DFT results

Calculations on Zn0.67Mg0.33O in the flat-layer P6_3/mmc-type hexagonal structure (planarity imposed), cation sites 4.17% occupied by Si and 4.17% vacant for charge neutrality (no applied stress, one SQS realization with cell contents Zn28Mg16Si2O48) with r²SCAN (remark: not checked against measurements) yield a unit-cell edge length a of 3.430 angstrom and a lattice constant c of 4.327 angstrom.
With PBEsol on r2SCAN+rVV10 geometries, we obtain for a shorted metal-ferroelectric-metal structure of Pca2_1 ZrO2(001) with Ti-terminated TiN(111) as top and bottom electrodes (8 cation planes thick, rock-salt TiN strained to fit the film, abrupt single-domain model, polarization counted from cubic fluorite, with 1/2 O removed for each outermost cation at its top interface, polarized toward the top interface) (remark: not checked against measurements; includes any change in the interface's reconstruction) an uncorrected oxygen removal energy at the stoichiometric interface with respect to O2 at 0 K of 5.12 eV per O removed.
Calculations on the etch step (*N)SiF3 + HF(g) + HF(g) → *NH + HF(g) + SiF4(g) (HF breaking the last Si-N back bond, with a second HF as the proton's relay; once the site has reacted with 2 HF) on amorphous Si3N4 with 4.3 NH2 and 4.3 NH per nm² (starting geometry around one Si atom: Si-F bonds of 1.58, 1.58 and 1.58 Å, Si-N bond of 1.67 Å, in a cell of 1.16 nm²) with RPBE//r2SCAN+rVV10 (remark: r2SCAN+rVV10 missed its lab check on barriers; a higher saddle may lie on the way; its edge-sharing tetrahedra may be unusually reactive; one patch of a glass that a learned potential made; one site of one small amorphous model; the surface is metastable, as it has a lower form) yield an intrinsic activation energy (relative to the adsorbed reactant) of 1.54 eV, a transition-state energy relative to the separated reactants of 0.57 eV, an E_a,rev (from the adsorbed products) of 1.32 eV and an overall energy barrier, desorption included (largest energy rise from any state to any later state) of 1.54 eV.
Calculations on the band of the symmetric N-C stretch of CH3 bonded to N (3 modes per cell) at the reacting site before the step O-Mo(NMe2)3* → O-MoH(NMe2)2* + MeN=CH2 (earlier: Mo(NMe2)4 binds at O-H and loses NMe2 as HNMe2) on (101)-oriented alpha-cristobalite SiO2 with 4.9 Q3 Si-OH surface sites per nm² (simulation cell of 1.6 nm²) with r2SCAN+rVV10 (remark: not checked against measurements) yield an integrated IR absorption intensity per cell, polarised along the surface normal of 20 km/mol.